DFT results

substrate-free Hf0.5Zr0.5O2 film with a thickness of 5 cation layers, cut parallel to the (111) plane of the polar Pca21 crystal, polar axis: c, ordering: alternate Hf/Zr planes, surface substitution: O → NH, count on each face: 4 per 45 Å² cell by LDA on r2SCAN+rVV10 geometries (remark: not checked against measurements; sensitive to the arrangement of H) → vacuum level at the polarization's positive face minus that at its negative face -1.24 eV